DFT results

- Sr3Mo2N6 (Imm2), 300 K: r2SCAN median free path ℓ of the phonons that carry heat 33 nm, median phonon group velocity (heat-carrying modes) 3.3 km/s, median heat-carrier lifetime 9.1 ps
- BiCoSbO6 (P4_2nm), 300 K: r2SCAN+U median free path ℓ of the phonons that carry heat 73 nm, median phonon group velocity (heat-carrying modes) 3.1 km/s, median heat-carrier lifetime 20 ps
- MgPd3O6 (Cmmm), 600 K: r2SCAN median free path ℓ of the phonons that carry heat 40 nm, median phonon group velocity (heat-carrying modes) 3.5 km/s, median heat-carrier lifetime 8.7 ps
- Zr2N2Se (P6_3/mmc), 600 K: r2SCAN median free path ℓ of the phonons that carry heat 20 nm, median phonon group velocity (heat-carrying modes) 3.1 km/s, median heat-carrier lifetime 5.9 ps
- CuPt-ordered InAs0.5P0.5, 600 K: r2SCAN+rVV10 median free path ℓ of the phonons that carry heat 250 nm, median phonon group velocity (heat-carrying modes) 2.3 km/s, median heat-carrier lifetime 110 ps
- G-type La2Si2O7, 600 K: r2SCAN median free path ℓ of the phonons that carry heat 3.0 nm, median phonon group velocity (heat-carrying modes) 2.1 km/s, median heat-carrier lifetime 1.3 ps
- InNbTeO5(TeO3) (Pca2_1), 600 K: r2SCAN median free path ℓ of the phonons that carry heat 1.7 nm, median phonon group velocity (heat-carrying modes) 1.8 km/s, median heat-carrier lifetime 1.1 ps
- double perovskite Sr2CaWO6 (P2_1/c), 600 K: r2SCAN median free path ℓ of the phonons that carry heat 12 nm, median phonon group velocity (heat-carrying modes) 2.9 km/s, median heat-carrier lifetime 3.6 ps
- NbSe2Br2 (C2/m), 300 K: r2SCAN+rVV10 median free path ℓ of the phonons that carry heat 48 nm, median phonon group velocity (heat-carrying modes) 2.2 km/s, median heat-carrier lifetime 19 ps
- Be2SeS (I-42d), at 600 K: r2SCAN median free path ℓ of the phonons that carry heat 100 nm, median phonon group velocity (heat-carrying modes) 3.7 km/s, median heat-carrier lifetime 29 ps
- AlB2-type HfB2 (P6/mmm), 300 K: r2SCAN median free path ℓ of the phonons that carry heat 270 nm, median phonon group velocity (heat-carrying modes) 3.6 km/s, median heat-carrier lifetime 78 ps
- Ca3Ga2N4 (C2/c), 600 K: r2SCAN median free path ℓ of the phonons that carry heat 16 nm, median phonon group velocity (heat-carrying modes) 4.0 km/s, median heat-carrier lifetime 3.3 ps
- CsRbVS3 (C2/m), 300 K: r2SCAN+rVV10 median free path ℓ of the phonons that carry heat 17 nm, median phonon group velocity (heat-carrying modes) 1.9 km/s, median heat-carrier lifetime 8.2 ps
- Sr2Ca3Sb4 (P2_1/c), 300 K: r2SCAN+rVV10 median free path ℓ of the phonons that carry heat 17 nm, median phonon group velocity (heat-carrying modes) 2.0 km/s, median heat-carrier lifetime 7.8 ps
- NiFeO3 (R3), 600 K: r2SCAN+U median free path ℓ of the phonons that carry heat 19 nm, median phonon group velocity (heat-carrying modes) 3.8 km/s, median heat-carrier lifetime 4.5 ps
- TaPd (P4/nmm), 600 K: r2SCAN median free path ℓ of the phonons that carry heat 9.3 nm, median phonon group velocity (heat-carrying modes) 2.0 km/s, median heat-carrier lifetime 4.9 ps